DFT results

hybrid DFT (HSE06) gives Sc2OsAu [P4/mmm] a V/N of 17.9 Å3/atom.
DFT (PBEsol) predicts that TaNi6Cd [P4/mmm] (-3% biaxial strain in the (001) plane) has a V/N of 11.8 Å3/atom.